We ran r2SCAN on Cu substituting for Sc at the Σ11 (113)[1-10] symmetric tilt grain boundary in L12 Al3Sc (0.9 solute atoms per nm²) (remark: not checked against measurements) and found that its most-stable-site segregation energy, bulk Al3Sc same-site reference, negative when bound is -1.12 eV.